Calculated properties

Compound  Space group  System  Functional  Result
trigonal Cu₂LaS₄Y  P-3m1  -0.75% (11-20) biaxial strain  r²SCAN  out-of-plane strain ε_⊥ for the (11-20) orientation 0.880 %
Co2NiIn2  R3m  -  AM05  calculated electronic band gap 0.0 eV